Simulation summary

Calculations on As substituting for S in Na2CoS2 in Ibam (1 in 12) with r2SCAN (remark: doubtful) yield a substitution energy of 2.1 eV.